Computed values

CoMoTi4(102) surface (#38) by r2SCAN → surface energy 2.18 J/m²